| Crystal | Space group | Case | Functional | Computed band gap [eV] | experimental value |
|---|---|---|---|---|---|
| PtTi7 | Fm-3m | - | HSE06 | 0.00 | - |
| InCuCoSb | P2/m, No. 10 | - | mBEEF | 0.00 | - |
| PtCo | P-3m1, No. 164 | +1% (0001) biaxial strain, out-of-plane dimension fixed | LDA | 0.00 | unstrained PtCo (P4/mmm): band gap = 0 eV (metallic, no gap) |
| C3H12GaN | R3m, No. 160 | under an applied pressure of 2 GPa | HSEsol | 6.61 | - |
| zinc sulfide (ZnS) | P6_3mc, No. 186 | under an applied pressure of 2.5 GPa | HSE06 | 3.55 | ZnS (phase not stated) at ambient pressure: band gap = 3.7 eV (298 K) |
| Ti2FeSi2 | Immm, No. 71 | - | HSE06 | 0.00 | - |
| SnAl4SiTe2 | I-4, No. 82 | +2% (001) biaxial strain, out-of-plane dimension fixed | SOGGA11-X | 3.14 | - |
| Rb3RhH6 | Fm-3m | - | LDA (VWN) | 2.80 | - |